First-principles data

LAK run on PbTiAlSnO₆ [Pm, monoclinic] (remark: doubtful: it includes the strain energy of another functional's geometry) finished: energy of mixing ΔE_mix (reference states: PbTi₂SnO₆ and PbAl₂SnO₆, both in space group Amm2) = 79.92 meV per atom